Formula & Space group & System & Functional & Remark & Result \\
\hline
Al$_{3}$CuRu(110) slab & I4mm, #107 & 4.4 Å film & DFT-LDA & doubtful & DOS within ~0.2 eV of E$_{F}$ 0.502 states/eV per atom \\
Ni$_{4}$Pd$_{3}$Co$_{2}$(110) slab & C2/m, #12 & 10.2 Å film & GGA-PBEsol & - & net magnetization 0.85 μB/atom \\
TiV3 & Cmcm & (001) surface, 6.3 Å film & MVS & - & DOS within ~0.2 eV of E$_{F}$ 1.296 states/eV per atom \\
MgCaGe(100) slab & Pnma, #62 & 11.1 Å film & optB86b-vdW & - & VBM depth below vacuum 2.39 eV \\
BaBiO$_{3}$ (barium bismuth oxide) & R3, #146 & Sn$_{Bi}$ center (site 2 of 2), 1 in 8 & DFT-LDA & doubtful: it includes the strain energy of another functional's geometry & substitution energy -1.49 eV \\
SnCdPb$_{3}$Te$_{5}$ & Cm, #8 & - & HSE06 hybrid DFT & - & cell volume per atom 32.7 Å^3/atom \\
GaCo$_{2}$Fe & Fm$\bar{3}$m, #225 & Pt$_{Ga}$ center, 1 in 8 & r²SCAN+rVV10 & - & substitution energy 0.92 eV \\
Mg3HfZr12 & P4/mmm & - & optB86b-vdW & - & DOS within ~0.4 eV of E$_{F}$ 1.147 states/eV per atom \\
Al$_{4}$Pt$_{2}$Co & R$\bar{3}$m, #166 & - & HSE06 hybrid DFT & - & calculated electronic band gap 0.00 eV \\
V$_{2}$Ti$_{2}$Si$_{2}$C & Cm, #8 & - & MACE-MPA-0 (machine-learned potential) & - & bulk modulus B$_{0}$ 152 GPa \\
Li$_{3}$Si & Immm, #71 & - & MACE-MPA-0 (machine-learned potential) & - & cell volume per atom 14.9 Å^3/atom \\
Sn$_{3}$In$_{2}$Ba$_{3}$ & P2$_{1}$/m, #11 & - & r2SCAN meta-GGA & - & unit-cell edge length a 5.024 Å; unit-cell edge length b 16.90 Å; unit-cell parameter c 7.071 Å \\
TaRu3Co2Al4 & Amm2 & (010) surface, 6.3 Å film & r2SCAN meta-GGA & doubtful & vacuum work function 4.76 eV \\
Ag$_{8}$Sb(100) slab & I4/mmm, #139 & 8.7 Å film & WC & doubtful: it includes the strain energy of another functional's geometry & surface energy σ 1.20 J/m^2 \\
BPSe$_{4}$ & I$\bar{4}$, #82 & - & TM & - & formation energy -0.10 eV/atom \\
TiZrHfTe$_{6}$ & P3m1, #156 & neutral Zr$_{i}$ center, 36-atom cell & HSE06+D3(BJ) & - & DOS within ~0.4 eV of E$_{F}$ 0.324 states/eV per atom \\
In$_{2}$Pd(111) slab & Fm$\bar{3}$m, #225 & 7.3 Å film & r2SCAN meta-GGA & doubtful & vacuum work function 4.20 eV \\
Zn$_{4}$Se$_{2}$STe & I$\bar{4}$2m, #121 & - & SevenNet-l3i5 (machine-learned potential) & - & Debye temperature from elastic constants 240.0 K \\
MgIr4 & - & (110) film, about 13 Å thick ({210} on the underlying cubic axes), with Pt for the outermost Ir & HSE06 hybrid DFT & - & calculated electronic band gap 0.00 eV \\
Au$_{14}$MnMg & P4/mmm, #123 & neutral H$_{i}$ center, 32-atom cell & r2SCAN meta-GGA & - & maximum change in position of a host atom 0.076 Å \\
orthorhombic zinc silicon nitride & - & Ta$_{Zn}$ center, 1 in 8 & HSE06 hybrid DFT & doubtful & calculated maximum bandgap in the neighbourhood of the Fermi energy 3.139 eV; total magnetic moment per cell 1 μ_B; max. atomic spin moment m$_{s}$ 0.555 μ_B \\
Nb$_{2}$Ge & I4/mcm, #140 & Ti$_{Nb}$ center, 1 in 16 & r2SCAN meta-GGA & - & DOS within ~0.4 eV of E$_{F}$ 0.676 states/eV per atom \\
MgCdSe2 & P-4m2 & As substituting for Se, 1 in 16 & DD-RSH-CAM & - & calculated E$_{LUMO}$ − E$_{HOMO}$ 1.469 eV; total magnetic moment per cell 1 μ_B; max. atomic spin moment m$_{s}$ 0.306 μ_B \\
PtSrGe(001) slab & P2$_{1}$3, #198 & 9.9 Å film & r2SCAN meta-GGA & - & mean distance to the closest neighbouring atom 2.611 Å; slab thickness between the outermost nuclei 8.143 Å; minimum nearest-neighbour distance 2.386 Å \\